1. ordered Ga$_{0.5}$Al$_{1.5}$O$_{3}$ [R3], $\mathrm{Zn_{Al}}$ defect (site 1 of 3), 1 of 12 replaced: PET-OMat-S (machine-learned potential) ΔE$_{sub}$ 5.35 eV
2. Ag5InSnSb [Pmm2], neutral Sb-on-In antisite, 32-atom cell: DFT (LDA) mean density of states in a window of roughly ±0.4 eV centred on E$_{F}$ 0.333 states/eV per atom
3. vacancy-ordered double perovskite Rb$_{2}$PdCl$_{6}$: DFT-PBEsol computed lowest direct band-gap energy E$_{dir}$ 1.175 eV
4. BTaO$_{4}$ [I4$_{1}$/amd], $\mathrm{Si_{B}}$ defect, 1 of 6 replaced: DFT-PBEsol lattice parameter a 6.301 Å, cell parameter along the c axis 5.546 Å, ⟨d$_{NN}$⟩ (dopant site, 4-fold coordination) 1.604 Å, relative change in volume per atom 3.524 %
5. KBrF$_{6}$ [R$\bar{3}$], (11$\bar{2}$0) face, film 3.8 angstroms in thickness: HSE06@PBE computed lowest direct band-gap energy E$_{dir}$ 5.163 eV
6. MoSe$_{2}$, $\mathrm{P_{Se}}$ defect in a sheet, 1 of 24 replaced: DFT-PBEsol lattice parameter a 3.265 Å, out-of-plane distance between the outermost atoms 3.395 Å, ⟨d$_{NN}$⟩ (dopant site, 3-fold coordination) 2.415 Å, per-atom area change ΔA/A$_{0}$ -0.238 %
7. HfZrS4 [C2/m]: PBE0@PBE computed electronic band gap 2.30 eV
8. pyrite-type PdAs$_{2}$, $\mathrm{S_{As}}$ defect, 12.5% S substitution: DFT-PBE mean density of states in a window of roughly ±0.4 eV centred on E$_{F}$ 0.326 states/eV per atom
9. Sr$_{4}$CuCoN$_{4}$ [C2/m]: DFT-PBEsol formation energy -0.58 eV atom⁻¹
10. Heusler Ni$_{2}$MgSn, (110) face, film 6.5 angstroms in thickness: DFT (r2SCAN) E$_{vac}$ − E$_{F}$ 4.32 eV
11. Sr2Co2O5 [P4/mmm], N substituting for O (site 2 of 2), 20% N: DFT-PBEsol (remark: doubtful) mean density of states in a window of roughly ±0.4 eV centred on E$_{F}$ 0.618 states/eV per atom, degree of spin polarisation around E$_{F}$ -54.64 %
12. ordered ZnSe$_{0.5}$S$_{0.5}$ [Pmn2$_{1}$], (100) face, film 3.9 angstroms in thickness: DFT-PBEsol conduction band minimum below the vacuum level 3.20 eV